Simulation summary

With LDA on r²SCAN+rVV10 geometries, we obtain for a free-standing (101) film of 8 cation layers cut from polar orthorhombic (Pca21) Hf0.5Zr0.5O2 (polar axis c, Hf and Zr in alternate planes, with 3 × (O replaced by 2 F) on each face per 37 Å² cell) (remark: not checked against measurements; includes the effect of the field from its faces' net charge; the bare film is only metastable; it may have no barrier to the lower form; only metastable) an energy of the exchange reaction between the bare film and HF, evolving H2O, per O replaced by 2 F (negative if exothermic) of -2.247 eV.